Relaxed structures from a DFT study of interstitial O near the interface of amorphous Al2O3 on amorphous In3GaZn2O8

They can include metastable forms and reference structures, such as a clean host or a free molecule. Learned potentials proposed many of the starting structures, and made any amorphous part.

A periodic cell (Al52Ga10In30O159Zn20, charge -1, net moment 1 μB), relaxed in r2SCAN:
271
Lattice="11 0 0 0 11 0 0 0 26.1985" pbc="T T T"
O 7.551 9.486 0.239
O 0.349 10.083 0.214
In 8.261 3.541 0.378
In 2.558 3.756 0.631
O 5.567 7.178 0.641
Zn 6.94 0.244 0.815
Zn 3.609 0.344 0.777
O 9.234 5.203 1.022
Ga 5.741 5.282 1.048
O 5.973 3.205 1.143
In 3.484 7.466 1.102
In 9.404 9.121 1.076
O 1.328 7.746 1.163
O 3.859 5.23 1.41
In 0.096 6.049 1.411
Zn 0.047 2.45 1.622
O 9.181 2.264 1.714
O 3.276 9.682 1.744
O 3.29 2.046 1.912
Zn 1.341 9.72 1.967
O 1.042 4.007 2.262
O 5.847 0.124 2.428
O 9.436 7.516 2.419
O 0.856 0.815 2.555
O 8.848 10.531 2.57
Zn 8.461 5.743 2.725
In 5.339 2.135 2.784
O 6.528 5.635 2.761
O 3.922 7.266 3.172
Zn 4.114 5.186 3.416
Ga 10.326 0.113 3.491
Ga 2.335 1.558 3.472
Zn 8.854 2.731 3.542
O 0.552 6.53 3.623
O 0.241 9.46 3.642
In 4.264 9.453 3.59
O 7.151 1.97 3.954
O 9.43 4.508 4.02
Ga 10.172 7.752 4.14
O 4.704 3.525 4.19
O 6.143 8.923 4.196
In 7.252 10.704 4.158
O 3.509 0.36 4.278
In 0.635 4.45 4.31
Zn 2.296 7.129 4.298
O 10.019 1.493 4.614
In 6.408 6.887 4.577
O 2.649 5.294 4.818
O 1.747 2.59 4.883
O 8.524 7.135 5.025
O 2.928 8.714 5.243
Zn 1.167 9.5 5.395
In 6.28 2.875 5.642
O 8.794 10.152 5.609
O 6.832 4.995 5.683
O 10.818 8.117 5.918
Zn 4.273 0.5 6.049
O 6.299 0.484 5.981
In 8.943 4.976 6.072
In 3.098 3.918 6.223
O 0.104 4.859 6.299
O 5.157 6.948 6.281
In 9.144 1.036 6.49
Zn 1.147 1.608 6.526
O 4.462 2.379 6.594
O 8.103 2.946 6.747
In 8.835 8.404 6.896
O 1.12 10.672 6.88
Zn 0.358 6.578 7.073
In 3.869 8.241 7.157
Zn 5.855 5.489 7.327
O 10.579 2.041 7.498
O 4.259 10.291 7.601
O 2.085 2.852 7.746
O 9.337 6.411 7.658
O 1.761 7.76 7.877
In 6.404 10.749 8.001
O 4.145 4.729 8.054
O 7.148 8.739 8.089
Ga 0.881 9.465 8.225
O 8.338 0.549 8.391
In 3.964 2.533 8.691
O 10.134 9.125 8.804
O 5.929 1.73 8.866
In 7.767 2.771 8.865
O 6.801 4.813 8.916
In 0.334 3.015 9.126
Zn 8.605 5.594 9.262
O 4.36 8.039 9.276
O 9.407 3.849 9.736
Zn 2.205 7.487 9.831
O 1.753 9.636 9.848
In 3.889 10.103 9.847
O 3.196 1.065 9.967
In 4.788 5.189 10.043
In 6.526 8.219 10.071
In 9.225 0.054 10.191
O 6.002 10.301 10.176
O 10.814 1.32 10.367
O 1.774 3.725 10.419
O 8.454 7.178 10.424
Ga 10.105 8.04 10.38
O 0.466 6.874 10.628
Zn 1.453 0.428 10.68
O 4.59 3.226 10.683
Zn 5.923 1.566 10.875
O 7.922 1.654 10.884
O 3.141 6.271 11.012
O 5.966 6.424 11.207
O 9.78 9.508 11.539
Ga 2.978 2.745 11.569
In 9.19 2.891 11.938
In 1.372 5.281 11.886
O 3.651 9.518 11.97
Zn 7.861 6.291 12.133
O 2.076 1.288 12.318
In 4.395 7.435 12.279
O 6.175 8.628 12.44
O 10.782 3.97 12.513
O 5.225 1.239 12.641
O 7.945 4.485 12.685
Zn 5.404 10.366 12.702
O 2.888 4.076 12.838
O 10.018 1.336 13.304
Ga 9.839 8.957 13.346
O 8.609 7.563 13.422
Ga 0.834 1.448 13.629
In 2.375 9.466 13.599
O 0.557 8.371 13.679
O 3.2 7.476 13.905
O 0.876 5.645 14.008
Ga 5.87 1.94 14.193
O 5.607 3.772 14.235
Al 7.403 4.134 14.329
Al 10.918 4.219 14.251
O 7.691 2.347 14.419
Zn 3.797 4.395 14.404
In 6.938 8.452 14.411
O 6.299 10.458 14.582
O 1.314 10.951 14.586
O 0.923 2.868 14.777
Al 0.763 7.091 14.912
O 9.415 9.905 14.897
In 9.174 1.058 15.238
O 9.482 4.469 15.276
O 7.205 5.541 15.408
O 5.445 7.588 15.584
O 3.129 9.394 15.632
Al 3.609 7.608 15.745
O 10.272 7.251 15.848
O 5.221 1.528 15.941
O 3.986 5.713 15.875
Al 8.831 6.157 16.007
Al 6.146 0.018 16.236
O 1.92 6.907 16.196
O 7.947 7.883 16.166
O 3.003 3.495 16.297
Al 1.901 10.507 16.256
Al 5.706 5.951 16.393
Al 9.874 8.943 16.363
Al 1.253 2.634 16.558
O 7.777 0.474 16.731
O 10.397 2.073 16.731
Al 2.37 5.202 16.676
O 2.087 1.116 16.883
Al 4.555 2.883 16.959
O 0.669 4.357 17.003
O 0.431 9.685 16.954
Al 9.77 3.713 17.212
O 5.677 4.251 17.279
O 5.71 9.703 17.35
O 8.87 5.278 17.607
Al 7.033 8.392 17.656
O 8.757 9.053 17.722
O 8.024 2.947 17.77
O 3.877 7.716 17.802
O 6.607 6.536 17.971
Al 7.249 4.513 18.084
O 2.752 10.249 18.215
Al 7.916 1.279 18.294
Al 4.238 9.332 18.294
O 2.558 5.312 18.433
O 4.228 2.04 18.458
Al 2.572 1.126 18.701
O 1.459 2.616 18.723
Al 0.949 9.632 18.688
Al 2.756 6.967 18.921
Al 1.093 4.408 19.032
O 10.213 3.552 19.095
O 6.486 0.628 19.17
O 1.388 8.004 19.184
O 9.337 0.922 19.326
Al 10.893 1.905 19.423
O 6.821 8.552 19.425
O 0.881 0.275 19.487
O 0.064 5.802 19.454
O 10.315 9.178 19.451
Al 7.202 6.803 19.755
O 7.452 4.807 19.86
Al 9.44 5.082 19.872
Al 10.691 7.476 19.93
Al 5.084 1.586 19.964
O 8.933 6.853 20.038
O 4.552 9.402 20.148
Al 6.382 10.055 20.343
Al 9.462 10.428 20.279
O 3.35 0.942 20.427
O 3.471 6.807 20.532
O 1.845 4.343 20.878
O 5.915 2.877 20.97
O 5.941 6.438 20.963
O 7.971 10.295 21.119
O 0.447 1.955 21.198
Al 6.125 4.673 21.327
Al 4.837 7.826 21.302
Al 0.966 0.25 21.39
O 5.566 0.421 21.404
O 2.065 9.867 21.542
Al 3.783 10.526 21.471
O 9.812 4.669 21.591
Al 2.946 5.529 21.616
O 0.141 7.465 21.65
O 10.409 10.526 21.744
Al 1.366 3.127 22.052
O 6.144 8.861 22.051
O 4.354 4.604 22.212
Al 6.496 1.733 22.298
Al 1.692 8.181 22.389
Al 0.098 5.776 22.493
O 3.605 8.294 22.586
O 8.163 2.3 22.69
Al 7.565 9.615 22.69
O 7.176 4.857 22.839
O 1.885 6.319 22.788
Al 8.817 4.097 22.946
O 2.744 2.439 23.002
O 0.612 4.058 23.306
O 3.965 10.935 23.297
O 0.993 0.461 23.449
Al 10.476 10.067 23.422
Al 4.123 3.426 23.51
O 9.002 8.943 23.477
O 7.033 0.112 23.612
O 5.573 2.414 23.691
O 9.823 5.912 23.761
Al 2.633 0.883 23.877
O 0.747 8.845 23.866
O 4.987 6.447 24.119
Al 6.542 5.778 24.232
Al 4.115 7.913 24.212
Al 8.498 1.483 24.259
Al 5.393 10.805 24.35
Al 9.244 7.408 24.404
O 9.819 0.347 24.595
O 9.326 3.385 24.596
O 7.54 7.144 24.827
O 5.341 9.11 24.845
Al 0.054 3.877 24.944
O 3.991 3.404 25.296
Al 0.521 0.635 25.371
O 2.791 8.045 25.353
O 2.342 0.64 25.562
Al 5.665 2.59 25.593
O 6.588 4.634 25.586
Al 1.001 8.427 25.624
O 7.441 1.803 25.664
O 5.171 0.772 25.831
O 10.249 7.778 25.805
Al 6.523 8.219 25.826
O 0.456 2.365 25.864
O 1.004 4.978 25.954

A periodic cell (Al52Ga10In30O159Zn20, charge -1, net moment 1 μB), relaxed in r2SCAN:
271
Lattice="11 0 0 0 11 0 0 0 26.1985" pbc="T T T"
O 7.579 9.493 0.232
O 0.373 10.108 0.213
In 8.29 3.525 0.372
In 2.589 3.747 0.628
O 5.585 7.19 0.628
Zn 3.636 0.333 0.747
Zn 6.958 0.24 0.807
O 9.262 5.174 1.042
Ga 5.77 5.292 1.037
O 6.019 3.193 1.13
In 3.5 7.465 1.094
O 1.346 7.761 1.15
In 9.427 9.13 1.08
O 3.891 5.224 1.407
In 0.11 6.064 1.39
Zn 0.068 2.424 1.611
O 9.2 2.238 1.713
O 3.296 9.684 1.734
O 3.317 2.023 1.901
Zn 1.36 9.736 1.966
O 1.078 3.966 2.256
O 5.87 0.099 2.423
O 9.458 7.498 2.395
O 0.877 0.804 2.578
O 8.867 10.51 2.6
Zn 8.483 5.713 2.744
In 5.37 2.114 2.759
O 6.545 5.633 2.756
O 3.934 7.265 3.165
Zn 4.136 5.166 3.417
Ga 10.348 0.097 3.516
Ga 2.369 1.551 3.473
Zn 8.879 2.681 3.55
O 0.575 6.508 3.589
O 0.261 9.441 3.641
In 4.283 9.449 3.576
O 7.162 1.938 3.958
O 9.443 4.463 4.036
Ga 10.192 7.726 4.113
O 4.715 3.487 4.169
O 6.147 8.92 4.231
In 7.272 10.691 4.182
O 3.536 0.349 4.29
In 0.651 4.438 4.283
Zn 2.312 7.107 4.287
In 6.427 6.874 4.583
O 10.014 1.45 4.66
O 2.672 5.269 4.811
O 1.753 2.571 4.885
O 8.541 7.117 4.994
O 2.915 8.712 5.232
Zn 1.154 9.49 5.414
In 6.262 2.859 5.623
O 6.858 4.969 5.674
O 8.795 10.142 5.657
O 10.83 8.075 5.888
O 6.323 0.481 6.025
Zn 4.302 0.473 6.062
In 8.969 4.875 6.099
In 3.042 3.883 6.244
O 0.149 4.857 6.276
O 5.128 6.89 6.251
Zn 1.08 1.607 6.506
In 9.131 0.998 6.57
O 4.452 2.361 6.608
O 8.03 2.892 6.792
In 8.863 8.347 6.861
O 1.028 10.675 6.896
Zn 0.36 6.559 7.072
In 3.843 8.208 7.114
Zn 5.833 5.432 7.298
O 10.511 2.243 7.374
O 4.288 10.259 7.626
O 9.314 6.33 7.661
O 2.061 2.774 7.782
O 1.739 7.745 7.873
O 7.107 8.712 7.939
O 4.09 4.693 8.017
In 6.432 10.735 8.039
Ga 0.841 9.455 8.241
O 8.344 0.548 8.532
In 3.929 2.441 8.692
O 10.113 8.991 8.725
In 7.686 2.739 8.899
O 6.752 4.768 8.898
O 5.872 1.64 8.991
In 0.272 2.957 9.129
O 4.331 7.944 9.187
Zn 8.56 5.537 9.28
O 9.334 3.792 9.824
Zn 2.086 7.476 9.85
In 6.468 8.036 9.802
In 3.906 10.017 9.848
O 1.759 9.557 9.854
O 3.227 0.979 10.012
In 4.59 5.221 9.977
O 10.882 1.1 10.07
Ga 10.01 8.015 10.325
O 6.048 10.067 10.293
O 8.368 7.147 10.408
In 9.141 0.16 10.465
O 1.623 3.745 10.465
Zn 1.481 0.349 10.695
O 4.446 3.264 10.68
O 0.357 6.848 10.663
Zn 5.778 1.745 11.006
O 7.796 1.734 11.005
O 3.027 6.295 11.051
O 5.849 6.424 11.063
Ga 2.841 2.772 11.588
O 9.736 9.433 11.56
In 1.251 5.311 11.948
In 8.967 3.12 12.014
O 3.737 9.438 11.96
Zn 7.631 6.537 12.215
O 1.929 1.326 12.304
In 4.4 7.376 12.298
Zn 5.675 10.253 12.434
O 10.629 4.06 12.642
O 5.073 1.149 12.673
O 7.68 4.668 12.68
O 6.223 8.332 12.721
O 2.779 4.094 12.856
O 9.931 1.239 13.016
Ga 9.945 8.768 13.329
Ga 0.693 1.373 13.645
O 8.674 7.462 13.586
In 2.481 9.43 13.622
O 0.671 8.272 13.678
O 3.353 7.467 14.009
O 6.765 10.658 14.116
O 7.609 2.442 14.16
O 0.938 5.613 14.164
Ga 5.795 1.747 14.252
Al 7.14 4.179 14.274
O 5.438 3.642 14.388
Al 10.908 4.227 14.37
Zn 3.675 4.387 14.429
In 8.593 0.648 14.524
O 1.326 10.902 14.542
In 7.096 8.583 14.585
O 9.473 9.789 14.813
O 0.745 2.751 14.854
Al 0.763 7.098 15.037
O 9.556 4.533 15.439
O 7.205 5.557 15.419
O 3.157 9.399 15.659
Al 3.666 7.629 15.84
O 4.034 5.732 15.917
O 10.266 7.323 15.944
O 5.6 7.64 15.878
O 5.239 1.486 16.059
Al 8.854 6.187 16.074
Al 1.901 10.511 16.233
O 2.973 3.521 16.266
O 1.967 6.937 16.279
O 7.756 0.672 16.498
Al 5.727 5.814 16.456
O 8.074 8.128 16.499
Al 9.781 9.064 16.468
Al 1.235 2.622 16.634
Al 2.373 5.223 16.71
O 2.102 1.122 16.872
Al 4.52 2.901 16.93
O 0.502 9.621 16.93
O 0.702 4.38 17.018
O 10.468 2.063 17.072
Al 6.151 0.409 17.171
Al 9.847 3.828 17.246
O 5.744 4.147 17.292
O 5.549 9.769 17.265
Al 6.53 8.209 17.438
O 9.122 10.404 17.545
Al 8.957 1.28 17.709
O 8.214 2.941 17.682
O 8.875 5.348 17.697
O 3.919 7.751 17.861
O 6.535 6.421 17.989
Al 7.326 4.385 18.126
O 2.73 10.292 18.233
Al 4.179 9.392 18.34
O 4.197 2.09 18.445
O 2.592 5.335 18.459
Al 2.572 1.145 18.714
Al 0.966 9.66 18.669
O 1.536 2.669 18.757
O 6.223 0.514 18.965
Al 2.767 6.992 18.961
Al 1.127 4.459 19.102
O 10.316 3.663 19.165
O 6.832 8.575 19.19
O 1.444 8.075 19.256
O 10.29 9.185 19.329
O 9.421 1.097 19.442
O 0.902 0.304 19.494
Al 10.971 2.003 19.482
O 0.112 5.89 19.467
Al 7.235 6.847 19.668
Al 5.073 1.6 19.942
O 7.517 4.78 19.875
Al 9.476 5.151 19.889
Al 10.714 7.541 19.951
O 8.945 6.912 20.05
O 4.564 9.386 20.148
Al 6.395 10.048 20.205
Al 9.494 10.495 20.175
O 3.381 0.945 20.425
O 3.502 6.812 20.556
O 5.924 2.894 20.931
O 1.873 4.383 20.909
O 5.987 6.458 20.895
O 7.985 10.276 20.976
O 0.517 1.984 21.232
O 5.642 0.434 21.336
Al 6.181 4.696 21.291
Al 4.871 7.823 21.301
Al 0.983 0.265 21.394
Al 3.824 10.528 21.462
O 9.851 4.73 21.61
O 2.098 9.893 21.552
Al 2.983 5.554 21.652
O 0.16 7.515 21.671
O 10.418 10.521 21.691
O 6.198 8.849 21.978
Al 1.417 3.158 22.085
Al 6.535 1.753 22.248
O 4.398 4.625 22.218
Al 1.725 8.217 22.39
Al 0.127 5.817 22.514
O 3.647 8.325 22.583
Al 7.609 9.636 22.58
O 8.196 2.323 22.665
O 7.206 4.878 22.826
O 1.913 6.362 22.802
Al 8.844 4.11 22.934
O 2.793 2.456 23.007
O 0.658 4.092 23.325
O 4.025 10.964 23.265
O 1.025 0.478 23.419
O 9.014 8.955 23.425
Al 10.487 10.069 23.377
Al 4.177 3.434 23.505
O 7.086 0.117 23.551
O 5.619 2.413 23.668
O 9.868 5.943 23.789
Al 2.672 0.885 23.85
O 0.771 8.881 23.864
O 5.019 6.47 24.104
Al 8.52 1.478 24.222
Al 6.572 5.79 24.224
Al 4.145 7.934 24.21
Al 5.453 10.82 24.317
Al 9.261 7.441 24.389
O 9.849 0.35 24.555
O 9.353 3.401 24.584
O 7.568 7.154 24.824
O 5.379 9.128 24.821
Al 0.077 3.89 24.949
Al 0.548 0.638 25.338
O 4.036 3.406 25.291
O 2.817 8.067 25.347
O 2.373 0.635 25.532
O 7.476 1.796 25.638
Al 5.704 2.588 25.578
O 6.616 4.644 25.579
Al 1.022 8.456 25.619
O 5.21 0.77 25.811
O 10.264 7.814 25.794
Al 6.548 8.231 25.813
O 0.481 2.364 25.852
O 1.034 4.98 25.966

A periodic cell (Al52Ga10In30O159Zn20, charge +1, net moment 1 μB), relaxed in HSE06:
271
Lattice="11 0 0 0 11 0 0 0 26.1985" pbc="T T T"
O 7.538 9.466 0.24
O 0.323 10.057 0.2
In 8.242 3.525 0.394
O 5.524 7.177 0.588
In 2.582 3.751 0.652
Zn 6.926 0.225 0.794
Zn 3.598 0.337 0.765
O 9.244 5.168 1.016
Ga 5.741 5.302 1.036
O 6.003 3.198 1.134
In 3.461 7.462 1.09
O 1.308 7.709 1.132
In 9.381 9.08 1.071
O 3.872 5.218 1.414
In 0.104 6.004 1.408
Zn 0.059 2.417 1.604
O 9.188 2.253 1.703
O 3.271 9.669 1.741
O 3.308 2.03 1.92
Zn 1.333 9.7 1.943
O 1.052 3.976 2.263
O 5.864 0.126 2.43
O 9.467 7.484 2.402
O 0.871 0.791 2.561
O 8.865 10.485 2.581
O 6.531 5.669 2.745
Zn 8.474 5.721 2.718
In 5.369 2.128 2.767
O 3.914 7.262 3.145
Zn 4.13 5.164 3.412
Ga 10.34 0.081 3.486
Ga 2.356 1.52 3.472
Zn 8.884 2.694 3.537
O 0.573 6.493 3.612
O 0.261 9.433 3.638
In 4.263 9.428 3.574
O 7.168 1.947 3.951
O 9.446 4.482 4.016
Ga 10.209 7.729 4.112
In 7.265 10.687 4.149
O 4.735 3.496 4.187
O 6.137 8.924 4.197
O 3.513 0.317 4.3
In 0.653 4.426 4.306
Zn 2.318 7.088 4.288
O 10.037 1.454 4.617
In 6.436 6.895 4.573
O 2.673 5.254 4.83
O 1.775 2.561 4.881
O 8.545 7.128 5
O 2.946 8.672 5.245
Zn 1.192 9.477 5.388
In 6.324 2.871 5.614
O 8.803 10.15 5.616
O 6.865 4.978 5.676
O 10.835 8.093 5.902
Zn 4.348 0.479 6.038
O 6.361 0.479 6.006
In 8.964 4.975 6.045
In 3.133 3.847 6.186
O 0.105 4.84 6.287
O 5.199 6.933 6.275
In 9.154 1.026 6.484
Zn 1.17 1.57 6.52
O 4.532 2.366 6.608
O 8.123 2.931 6.756
In 8.867 8.388 6.835
O 1.169 10.635 6.883
Zn 0.372 6.56 7.056
In 3.884 8.212 7.121
Zn 5.872 5.451 7.308
O 10.604 2.001 7.496
O 9.34 6.408 7.641
O 4.345 10.252 7.608
O 2.136 2.819 7.746
O 1.772 7.733 7.888
O 7.193 8.741 8.025
In 6.462 10.746 8.012
O 4.175 4.694 8.072
Ga 0.908 9.436 8.22
O 8.373 0.548 8.42
In 4.029 2.519 8.681
In 7.797 2.762 8.844
O 10.171 9.127 8.83
O 6.825 4.804 8.926
O 5.97 1.689 8.957
In 0.379 3.009 9.074
Zn 8.629 5.589 9.243
O 4.371 7.964 9.217
O 9.456 3.846 9.722
Zn 2.228 7.499 9.846
O 1.818 9.638 9.824
In 3.942 10.076 9.788
In 6.544 8.091 9.89
O 3.281 1.052 9.954
In 4.771 5.235 10.023
In 9.287 0.091 10.207
O 6.041 10.109 10.261
O 10.889 1.33 10.353
O 1.741 3.756 10.436
Ga 10.111 8.042 10.376
O 8.477 7.15 10.459
Zn 1.534 0.446 10.619
O 4.589 3.279 10.701
O 0.499 6.923 10.703
O 7.995 1.71 10.896
Zn 5.984 1.793 10.963
O 3.163 6.309 11.095
O 5.965 6.467 11.176
Ga 2.964 2.799 11.536
O 9.784 9.506 11.554
In 9.264 3.017 11.842
In 1.384 5.319 11.907
O 3.698 9.495 11.93
Zn 7.829 6.335 12.206
O 2.162 1.292 12.303
In 4.437 7.465 12.315
Zn 5.593 10.294 12.425
O 10.768 4.121 12.563
O 5.45 1.154 12.673
O 7.933 4.474 12.731
O 6.207 8.511 12.709
O 2.869 4.079 12.856
O 10.106 1.403 13.22
Ga 9.879 8.944 13.331
In 2.427 9.538 13.54
Ga 0.916 1.498 13.583
O 8.658 7.559 13.552
O 0.608 8.427 13.747
O 3.37 7.711 14.046
O 0.957 5.683 14.137
Ga 5.961 1.772 14.312
O 5.655 3.644 14.331
Al 10.939 4.285 14.301
Al 7.432 4.094 14.38
Zn 3.836 4.246 14.414
O 7.728 2.297 14.638
In 7.081 8.564 14.571
O 1.358 10.968 14.57
O 6.187 10.455 14.721
O 0.912 2.882 14.771
O 9.336 9.936 14.854
Al 0.748 7.154 14.986
In 9.35 1.119 15.125
O 9.464 4.494 15.292
O 7.197 5.601 15.384
O 3.395 9.73 15.687
O 4.006 5.763 15.826
Al 3.675 7.628 15.847
O 4.937 1.418 15.883
O 10.235 7.294 15.897
O 5.569 7.677 15.916
Al 4.973 10.633 15.947
Al 8.82 6.164 16.053
O 1.96 7.03 16.234
O 2.983 3.547 16.282
Al 1.851 10.573 16.274
Al 5.694 5.795 16.391
Al 9.731 8.982 16.364
O 8.047 8.092 16.519
Al 1.233 2.682 16.56
Al 2.349 5.252 16.645
O 10.394 2.099 16.697
O 2.061 1.169 16.893
O 0.373 9.693 16.893
O 8.259 0.33 16.991
Al 4.475 2.806 16.956
O 0.65 4.394 16.974
Al 9.75 3.717 17.217
O 5.664 4.127 17.22
O 5.455 9.816 17.428
Al 6.474 8.215 17.475
O 8.723 10.232 17.515
O 8.812 5.248 17.608
O 7.982 2.902 17.748
O 3.84 7.759 17.851
O 6.491 6.373 17.972
Al 7.199 4.469 18.107
O 2.615 10.262 18.195
O 2.527 5.336 18.404
Al 4.078 9.372 18.442
Al 7.875 1.375 18.529
O 4.17 2.015 18.48
Al 2.504 1.146 18.744
O 1.416 2.637 18.738
Al 0.857 9.642 18.663
Al 2.693 6.971 18.949
Al 1.075 4.429 19.045
O 10.18 3.56 19.074
O 6.452 0.63 19.182
O 1.34 8.034 19.177
O 6.772 8.536 19.216
O 10.187 9.143 19.286
O 0.026 5.813 19.419
O 0.794 0.273 19.494
O 9.307 1.002 19.475
Al 10.871 1.938 19.5
Al 7.168 6.808 19.693
O 7.446 4.761 19.859
Al 9.404 5.085 19.87
Al 10.643 7.48 19.909
Al 5.035 1.557 19.997
O 8.889 6.852 19.992
O 4.505 9.374 20.178
Al 6.356 9.996 20.298
Al 9.467 10.404 20.257
O 3.304 0.9 20.432
O 3.426 6.801 20.541
O 1.814 4.353 20.872
O 5.91 6.413 20.893
O 5.892 2.847 20.972
O 7.956 10.216 21.042
O 0.45 1.954 21.226
Al 6.107 4.654 21.327
Al 4.809 7.778 21.329
Al 0.947 0.242 21.442
O 5.535 0.382 21.385
O 2.037 9.847 21.525
Al 3.759 10.494 21.511
O 9.803 4.673 21.568
Al 2.918 5.524 21.633
O 0.105 7.469 21.619
O 10.4 10.464 21.721
O 6.155 8.814 21.951
Al 1.353 3.143 22.071
O 4.329 4.593 22.204
Al 6.492 1.692 22.317
Al 1.658 8.186 22.38
Al 0.065 5.785 22.48
O 3.588 8.317 22.58
Al 7.533 9.608 22.646
O 8.149 2.32 22.682
O 7.152 4.869 22.827
O 1.846 6.335 22.773
O 2.725 2.458 23.014
Al 8.81 4.152 22.952
O 0.587 4.08 23.305
O 3.942 10.947 23.299
O 0.995 0.454 23.408
Al 10.425 10.033 23.412
O 6.984 0.102 23.537
Al 4.12 3.421 23.517
O 8.954 8.933 23.452
O 5.554 2.398 23.686
O 9.75 5.907 23.71
O 0.712 8.837 23.85
Al 2.616 0.898 23.879
O 4.972 6.469 24.039
Al 6.512 5.782 24.224
Al 4.096 7.926 24.209
Al 8.561 1.574 24.256
Al 5.381 10.822 24.336
Al 9.203 7.402 24.386
O 9.813 0.346 24.55
O 9.327 3.382 24.585
O 7.509 7.142 24.816
O 5.338 9.119 24.806
Al 0.065 3.834 24.95
O 3.991 3.392 25.301
O 2.772 8.044 25.341
Al 0.505 0.596 25.354
O 2.32 0.613 25.549
O 7.447 1.805 25.63
Al 5.671 2.586 25.585
O 6.569 4.644 25.579
Al 0.972 8.409 25.61
O 5.174 0.767 25.829
O 0.427 2.317 25.841
O 10.219 7.772 25.771
Al 6.501 8.225 25.804
O 1.012 4.923 25.963
